- hcp Tl, DFT-r2SCAN optimised crystal structure: PBEsol + Boltzmann transport with a constant mean free path (remark: the same calculation in r2SCAN missed its lab check) ordinary RH (B ∥ a, B → 0, 295 K) -1.11 ×10⁻¹⁰ m³/C, normal Hall coefficient at 295 K in a weak magnetic field parallel to c (negative for n-type conduction) -1.59 ×10⁻¹⁰ m³/C, direction-averaged ordinary low-field Hall coefficient RH at 295 K (negative for electrons) -1.27 ×10⁻¹⁰ m³/C
- Te-doped polar orthorhombic HfO2 (Pca2₁) with Te on 12.5% of cation sites, σ = 0, single SQS configuration, Hf28Te4O64: LDA average clamped static dielectric constant 24.9, clamped static relative permittivity along a (long axis) 24.8, static relative permittivity εr along the b axis at constant strain 26.9, clamped static relative permittivity along the polar axis c 23.0
- α-quartz SiO2 (P3221), Mg on Si's site next to interstitial H, charge 0, spin 1/2, about C1 symmetry, nucleus: O with 1 Si at 1.62 Å and 1 Mg at 1.87 Å, 2.61 Å from the atom with the most spin: r²SCAN on HSE06 geometries (remark: in a test radical the isotropic part was over 25% off the all-electron value) a_iso(¹⁷O) -56.9 MHz, ¹⁷O dipolar hyperfine coupling T (A∥ = a_iso + 2T) -68.5 MHz
- AsF5 in solid form, molecular solid crystallizing in P63/mmc, primitive cell containing 2 formula units: rev-vdW-DF2 (remark: this method missed its lab check on differences between like compounds; probably too high, as the crystal has no thermal expansion or disorder) entropy change from crystal to vapour at 298 K and a pressure of 1 bar 140 J/(mol K)
- freestanding (101)-oriented HfO2 thin film 8 cation layers thick, cut from the ferroelectric orthorhombic Pca2_1 phase, polar axis along c, 3 NH3 adsorbed on each surface per 36 Å² cell: one-shot HSE06 on r²SCAN+rVV10 orbitals and geometries (remark: this method missed its lab check; it may have no barrier to the lower form; some molecules are loosely bound and turn easily; sensitive to the arrangement of H; only metastable; the k-mesh can miss a band edge) bulk-referenced IP on the positive side of the polarization 4.94 eV, ionization energy from the bulk VBM at the negative polar surface 7.44 eV
- amorphous Al2O3 with 7.2 OH per nm², reaction C4H11O3Si* + H* → C4H10 + H2O3Si* at a full inhibitor layer of butyltrihydroxysilane (bound by Si(nBu)(OH)3 + OH* → SiC4H11O3* + H2O; 3.6 per nm²), 1.11 nm² cell: HSE06-D3(BJ)//r²SCAN+rVV10 (remark: r2SCAN+rVV10 missed its lab check on layers' densities and losses; one patch of a glass that a learned potential made; the slab has a lower form) heat of reaction at the DFT energy level (ΔE), to adsorbed products -0.30 eV, energy change of reaction, with the gaseous product released from the surface 0.10 eV, energy required to desorb the gaseous product 0.40 eV
- amorphous In-Ga oxide (In:Ga = 2:1), metal atom (of those within 4 Å) whose 1s level changes most at interstitial H (charge +1): HSE06 ΔSCF on r²SCAN geometries (remark: not checked against measurements; a learned potential made the glass; without the cell's charged background, about 0.2 eV higher per unit of positive charge; some sites include a lasting rearrangement of the glass) In 3d core-level shift (CLS) averaged over 6 In sites and referenced to the mean In binding energy in the defect-free film 0.26 eV, In 3d XPS binding-energy shift from the element's average in the defect-free film (lowest of 6 sites occupied by In) -0.22 eV, XPS binding-energy shift of In 3d from the indium average in the defect-free film (highest value among 6 sites where the probed atom is In) 0.49 eV
- a-Si3N4 with 4.3 NH2/nm² and 4.3 NH/nm², reaction N-H* + MoO2Cl2 → N-MoO2Cl* + HCl at a full inhibitor layer of 1,2,4-triazole (bound by triazole + NH2* → C2H2N3* + NH3; 3.4 per nm²), lateral cell area 1.16 nm², under 10 Pa of gas: transition-state theory on ωB97M-V//r²SCAN+rVV10 (remark: not checked against measurements; its edge-sharing tetrahedra may be unusually reactive; one patch of a glass that a learned potential made; other bonds change too; the slab has a lower form; with estimated vibrations) common logarithm of the rate coefficient for the reverse process (per second) at 400 °C 8.6, Arrhenius-form activation energy for release of the gaseous product from the surface at 400 °C 0.62 eV, lg(k_des/s⁻¹) for gaseous product desorption, T = 400 °C 10.9
- low-density amorphous InGaZnO4 (5.53 g/cm³), O atom (bonded to 1 Ga and 2 Zn at 1.83 to 1.91 Å), defect-free quenched configuration #7: HSE06 on r²SCAN geometries (remark: such values missed their lab check; a learned potential made the glass) NQCC C_Q for ¹⁷O 5.48 MHz
- neutral loss of CF3 on electron ionization of gas-phase C5F10O (giving rearranged CF3CFC(O)CF3⁺ + 2e⁻), parent molecule: perfluoro(3-methyl-2-butanone): r²SCAN-D4//ωB97X-D3(BJ) thermodynamic energy threshold E_thr at 0 K 13.15 eV
- monolayer MoS2, with one top S in 16 missing, etch step NF3(g) → F (on 2 Mo) + NF2 (near the surface, with no covalent bond to it) (NF3 breaking its N-F bond), lateral cell size: 1.40 nm²: transition-state theory on rev-vdW-DF2//r²SCAN+rVV10 (remark: not checked against measurements; the path was followed in a higher electronic state) base-10 logarithm of the reaction rate in s⁻¹ per unoccupied site, starting from the gaseous reactant at 1 Torr and 25 °C 2.3, base-10 logarithm of the reaction rate in s⁻¹ per unoccupied site, starting from the gaseous reactant at 1 Torr and 250 °C 2.5, base-10 logarithm of the reaction rate in s⁻¹ per unoccupied site, starting from the gaseous reactant at 1 Torr and 600 °C 2.8, log10 of the forward rate constant (s⁻¹) at 25 °C, starting from the adsorbed reactant 9.9, log10 of the forward rate constant (s⁻¹) at 250 °C, starting from the adsorbed reactant 10.9
- 2×1-reconstructed silicon (001) surface passivated with chlorine, reaction GeCl2(g) + Cl* → GeCl3* (insertion in a surface bond) at a surface Ge atom next to Si, computational cell spanning 2.36 nm^2: r²SCAN+rVV10 (remark: not checked against measurements) energy change on reactant adsorption (adsorbed minus separated) -0.40 eV, energy change on forming the product from the separated reactants -0.76 eV
- amorphous phase of In-Ga-Zn-O with 1:3:2 cation stoichiometry, In atom (neighbours O at 2.03, 2.16, 2.28 and 2.40 Å; nearest metal Ga at 3.04 Å; 1.73 Å from the defect) with the most spin in its sphere at an O vacancy holding one H (charge 0; as H on metal; the missing O was bonded to 2 In and 1 Ga; nearest metals In at 1.7 Å, In at 2.0 Å, Ga at 2.2 Å, Zn at 3.4 Å and Zn at 3.5 Å): HSE06 on r²SCAN geometries (remark: not checked against measurements; a learned potential made the glass; this method's Ga and In couplings were 30 to 70% too small in two measured radicals; the isotropic part lacks core polarization; this form is never the stable one in HSE06) isotropic hyperfine constant A_iso of ¹¹⁵In 4761 MHz, ¹¹⁵In hyperfine interaction along the principal axis of weakest coupling 4667 MHz, intermediate-magnitude principal value of the ¹¹⁵In hyperfine tensor 4670 MHz, ¹¹⁵In hyperfine interaction along the principal axis of strongest coupling 4948 MHz
- clean Mo(110) surface, adsorbed product of the step Si2H6 → SiH3* + SiH3*, adsorbed at an areal density of 0.89/nm²: r²SCAN on r²SCAN+rVV10 geometries (remark: the product may have lower forms) work function with the adsorbate present 4.38 eV
- [MnO2(OH)2] in water, tetrahedral, doublet: B3LYP-D4/C-PCM with no outer waters d(O–H) of the most positively charged hydrogen 0.978 Å, vibrational zero-point energy 86.4 kJ mol⁻¹, coordination number of manganese 4
- layer-ordered lanthanum-substituted ZrO2 in the polar oIII phase (Pca2_1, 12.5 cat.% dopant filling consecutive cation planes in turn normal to a, compensated by V_O on 3.12% of the O sublattice), Zr28La4O62 cell at zero stress, most favorable ferroelectric switching path found without constraints in 32 formula units: PBEsol (remark: not checked against measurements; a more distorted form of the stress-free polar phase is lower) ferroelectric switching barrier 60.9 meV per formula unit
- the reaction Me-amd* + CH3OH* → HMe-amd* + CH3O* on Ru(10-15), HMe-amd: N,N'-dimethylacetamidine, Me-amd: N,N'-dimethylacetamidinate: RPBE//rev-vdW-DF2 (remark: not checked against measurements) reaction energy for separately adsorbed reactants and products -0.13 eV
- gaseous OEt⁺, singlet, rearranged, cation of: ethoxyl radical: ωB97X-D3(BJ) ZPE 1.876 eV, lowest harmonic vibrational frequency 148 cm⁻¹, highest harmonic vibrational frequency 3681 cm⁻¹
- electron-attachment-induced dissociation of gaseous GeO into Ge⁻ and a neutral oxygen atom: CCSD(T)//ωB97X-D3(BJ) (remark: not checked against measurements) thermodynamic energy threshold E_thr at 0 K 5.52 eV
- OH/H-terminated Si(100)-(2×1) (one of each per dimer, all OH on the same side of the dimer row), Xe atom (no bond to the surface) of reacted XeF2 (split into Xe (with no bond to the surface) and 2 × F (on Si)), adsorbed at an areal density of 0.85/nm²: r²SCAN on r²SCAN+rVV10 geometries (remark: other products may be lower) ground-state Bader charge of Xe 0.01 e, Bader charge on core-ionised Xe, counting the hole's positive charge 0.97 e, adsorbate Bader electron gain in the core-hole state (overstates charge transfer) 0.08
- nitrogen substituting for oxygen in amorphous indium gallium zinc oxide (In:Ga:Zn = 3:1:1), O site originally coordinated by two Zn (1.91, 1.94 Å) and one In (2.10 Å), Fermi level at the CBM, referenced to ½N2 and ½O2: HSE06 (remark: a learned potential made the glass; not checked against measurements, and a related check on crystals missed; one site in one model; may include the glass's own relaxation; includes a lasting rearrangement of the glass) formation energy in charge state +1 5.40 eV
- gas-phase dissociative ionization e⁻ + Al(iBu)Cl2 → AlCl2⁺ + iBu + 2 e⁻: B2GP-PLYP-D3(BJ)//ωB97X-D3(BJ) (remark: not checked against measurements) thermodynamic energy threshold E_thr at 0 K 11.18 eV
- 4-layer stack of InSe in AbbA BccB AbbA BccB stacking, stacking listed bottom to top, anions in uppercase, symmetric dual-gate doping, electronic temperature 300 K, fixed atomic positions: r²SCAN+rVV10 (remark: not checked against measurements; rough if the carriers fill a light pocket) Fermi energy minus valence-band-edge energy at a sheet hole density of 3×10¹³ cm⁻² 1 meV, Fermi energy minus valence-band-edge energy at a sheet hole density of 1×10¹³ cm⁻² 42 meV, Fermi energy minus valence-band-edge energy at a sheet hole density of 0.3×10¹³ cm⁻² 77 meV, EF relative to the CBM (ns = 0.3×10¹³ cm⁻²) 56 meV, EF relative to the CBM (ns = 1×10¹³ cm⁻²) 132 meV, EF relative to the CBM (ns = 3×10¹³ cm⁻²) 339 meV
- splitting of a free GaOF molecule into neutral GaF and O fragments: B2GP-PLYP-D3(BJ)//ωB97X-D3(BJ) (remark: not checked against measurements) bond dissociation energy (BDE) at 0 K 2.89 eV